Formula & Case & Functional & Remark & Result \\
\hline
α-cristobalite SiO2(101) with 4.9 single silanols per nm² & Ta atom (bonded to 5 I, and to O of the surface) of intact adsorbed TaI5, coverage 0.61 per nm² & r2SCAN ΔSCF on r2SCAN+rVV10 geometries & not checked against measurements; less sure for a transition metal in a compound & ΔBE(Ta 4f7/2) vs. gas-phase TaI$_5$ (reference Ta bonded to 5 I) -0.25 eV; initial-state Ta 4f7/2 chemical shift referenced to Ta bonded to 5 I atoms in the free TaI$_5$ molecule 0.38 eV; Ta 4f7/2 final-state shift (screening part only) vs. Ta bonded to 5 I in TaI$_5$(g) -0.63 eV \\
bare Al(111) surface & Ta atom (bonded to 5 Cl, and to 4 Al of the surface) of intact adsorbed TaCl5, areal coverage of 0.91 per square nanometer & r2SCAN ΔSCF on r2SCAN+rVV10 geometries & not checked against measurements; less sure for a transition metal in a compound & XPS chemical shift of Ta 4f7/2 vs. Ta bonded to 5 Cl in TaCl$_5$(g) (adsorbate-free surface work function added) -5.81 eV; initial-state Ta 4f7/2 binding energy shift (vs. Ta bound to 5 Cl in gaseous TaCl$_5$, work function of the adsorbate-free surface added) -2.41 eV; final-state (FS) term of the Ta 4f7/2 CLS (ref. Ta bound to 5 Cl in TaCl$_5$ gas, adsorbate-free surface WF added) -3.40 eV \\
distorted form of the adsorbate-free c-TaN(100) surface & surface Ta atom (bonded to 5 N, and to C of the adsorbate; 0.6 Å below the adsorbate-free surface's top heavy atom; one of 2 alike) beside reacted CF (split into C (on N and Ta) and F (on Ta)), areal coverage of 0.65 per square nanometer & r2SCAN ΔSCF on r2SCAN+rVV10 geometries & its lab check passed, but had no case like this; the thin slab distorts; the surface is metastable, as it has a lower form; the slab is probably too thin, so it may be 0.4 eV off; other products may be lower & ΔE$_B$(Ta 4f7/2) relative to the substrate line 0.02 eV; ΔBE_initial(Ta 4f7/2) vs. substrate peak -0.15 eV; final-state contribution to the Ta 4f7/2 core-level shift relative to the substrate peak 0.17 eV \\
amorphous Ta$_2$O$_5$ surface with OH at an areal density of 4.7 nm⁻² & surface Ta atom (bonded to 5 O, and to Cl of the adsorbate; 1.9 Å below the adsorbate-free surface's top heavy atom) beside reacted HCl (split into Cl (on Ta) and H (on O)), areal coverage of 0.79 per square nanometer & HSE06 ΔSCF on r2SCAN+rVV10 geometries & its lab check passed, but had no case like this; one small patch, and a learned potential made the glass; the surface is metastable, as it has a lower form; other products may be lower; less sure for a transition metal in a compound & ΔE$_B$(Ta 4f7/2) relative to the substrate line 0.01 eV \\